## VCu<sub>2</sub>LaBa<sub>2</sub>O<sub>8</sub> (space group P4/mmm)
DFT (r2SCAN) results
elastic constant C<sub>11</sub>: 268 GPa
elastic constant C<sub>12</sub>: 119 GPa
elastic constant C<sub>13</sub>: 76.9 GPa
elastic constant C<sub>33</sub>: 178 GPa
elastic constant C<sub>44</sub>: 66.4 GPa
elastic constant C<sub>66</sub>: 110 GPa

## Ga<sub>3</sub>IrSc (space group Pm-3m)
DFT (r2SCAN) results
elastic constant C<sub>11</sub>: 195 GPa
elastic constant C<sub>12</sub>: 110 GPa
elastic constant C<sub>44</sub>: 75.0 GPa

## VMnBiO<sub>5</sub> (space group P-1)
r2SCAN+U results
elastic constant C<sub>44</sub>: 32.9 GPa
elastic constant C<sub>55</sub>: 40.5 GPa
elastic constant C<sub>66</sub>: 28.7 GPa
elastic constant C<sub>14</sub>: 1.4 GPa
elastic constant C<sub>15</sub>: -2.9 GPa
elastic constant C<sub>16</sub>: 8.7 GPa

## C<sub>14</sub>H<sub>11</sub>ClF<sub>3</sub>N (space group P-1)
r2SCAN+rVV10 results
elastic constant C<sub>11</sub>: 22.9 GPa
elastic constant C<sub>12</sub>: 13.9 GPa
elastic constant C<sub>13</sub>: 14.5 GPa
elastic constant C<sub>22</sub>: 17.9 GPa
elastic constant C<sub>23</sub>: 12.4 GPa
elastic constant C<sub>33</sub>: 17.7 GPa

## KSnC<sub>2</sub>O<sub>4</sub>F (space group P2<sub>1</sub>/c)
r2SCAN+rVV10 results
elastic constant C<sub>46</sub>: -7.2 GPa

## ScZrMo2C3 (space group Cm)
DFT (r2SCAN) results
elastic constant C<sub>46</sub>: 4.2 GPa

## Li<sub>2</sub>BaMgP<sub>2</sub>O<sub>8</sub> (space group P-3)
DFT (r2SCAN) results
elastic constant C<sub>15</sub>: -8.6 GPa

## GaZrIr<sub>2</sub> (space group I4/mmm)
DFT (r2SCAN) results
elastic constant C<sub>11</sub>: 291 GPa
elastic constant C<sub>12</sub>: 204 GPa
elastic constant C<sub>13</sub>: 178 GPa
elastic constant C<sub>33</sub>: 338 GPa
elastic constant C<sub>44</sub>: 96.5 GPa
elastic constant C<sub>66</sub>: 157 GPa

## In<sub>4</sub>Au<sub>2</sub>La<sub>3</sub> (space group C2/m)
DFT (r2SCAN) results
elastic constant C<sub>46</sub>: -2.8 GPa

## TaO<sub>2</sub> (space group I4<sub>1</sub>/a)
DFT (r2SCAN) results
elastic constant C<sub>16</sub>: -0.4 GPa

## BaTe<sub>2</sub> (space group C2/m)
r2SCAN+rVV10 results
remark: elastically unstable
elastic constant C<sub>44</sub>: 17.8 GPa
elastic constant C<sub>55</sub>: 4.5 GPa
elastic constant C<sub>66</sub>: -19.0 GPa
elastic constant C<sub>15</sub>: -2.1 GPa
elastic constant C<sub>25</sub>: -2.1 GPa
elastic constant C<sub>35</sub>: -7.7 GPa

## Nb<sub>4</sub>Sr<sub>3</sub>BaO<sub>12</sub> (space group P4/mmm)
DFT (r2SCAN) results
elastic constant C<sub>11</sub>: 288 GPa
elastic constant C<sub>12</sub>: 143 GPa
elastic constant C<sub>13</sub>: 105 GPa
elastic constant C<sub>33</sub>: 363 GPa
elastic constant C<sub>44</sub>: 72.9 GPa
elastic constant C<sub>66</sub>: 125 GPa

## AlZn<sub>2</sub>PdLa (space group Imm2)
DFT (r2SCAN) results
elastic constant C<sub>44</sub>: 40.9 GPa
elastic constant C<sub>55</sub>: 35.1 GPa
elastic constant C<sub>66</sub>: 7.9 GPa

## CaN2 (space group C2/c)
DFT (r2SCAN) results
elastic constant C<sub>11</sub>: 133 GPa
elastic constant C<sub>12</sub>: 49.4 GPa
elastic constant C<sub>13</sub>: 42.3 GPa
elastic constant C<sub>22</sub>: 126 GPa
elastic constant C<sub>23</sub>: 62.1 GPa
elastic constant C<sub>33</sub>: 126 GPa

## In<sub>3</sub>NiSr (space group I4mm)
DFT (r2SCAN) results
elastic constant C<sub>11</sub>: 97.0 GPa
elastic constant C<sub>12</sub>: 20.2 GPa
elastic constant C<sub>13</sub>: 51.0 GPa
elastic constant C<sub>33</sub>: 81.6 GPa
elastic constant C<sub>44</sub>: 24.3 GPa
elastic constant C<sub>66</sub>: 25.5 GPa

## In<sub>2</sub>MgS<sub>4</sub> (space group P-1)
r2SCAN+rVV10 results
elastic constant C<sub>24</sub>: 0.0 GPa
elastic constant C<sub>25</sub>: -3.4 GPa
elastic constant C<sub>26</sub>: -0.3 GPa
elastic constant C<sub>34</sub>: -0.1 GPa
elastic constant C<sub>35</sub>: 0.0 GPa
elastic constant C<sub>36</sub>: -0.1 GPa